Calculations on AuSm₃O₆ (P-1) with r²SCANh, of the electrons alone, at long wavelengths yield a birefringence Δn of 0.277 and a RI of 2.117. With HSEsol, of the electrons alone, at long wavelengths, we obtain for SnHgK₂Se₄ (I-42m) a birefringence Δn of 0.436 and a RI of 2.387. Calculations on Sn₂Ba₃O₇ (I4/mmm) with r²SCANh, of the electrons alone, at long wavelengths yield a birefringence Δn of 0.013 and a RI of 1.981. With HSE06, of the electrons alone, at long wavelengths, we obtain for In₂ZnTe₄ (I-4) a birefringence Δn of 0.004 and a RI of 2.826.